Calculated properties

Ta5Mn (P4/mmm, No. 123) by DFT (PBEsol) -> elastic constant C33 309.2 GPa, elastic constant C44 79.14 GPa, polycrystalline Poisson's ratio ν (Hill average) 0.345, polycrystalline P-wave velocity 4.467 km s⁻¹, isotropic aggregate VS 2.175 km s⁻¹, elastic Debye temperature θD 286.3 K
NaLiSe (P4/nmm, No. 129) by DFT (PBEsol) -> elastic constant C33 55.58 GPa, elastic constant C44 20.44 GPa, polycrystalline Poisson's ratio ν (Hill average) 0.233, polycrystalline P-wave velocity 4.398 km s⁻¹, isotropic aggregate VS 2.594 km s⁻¹, elastic Debye temperature θD 316.8 K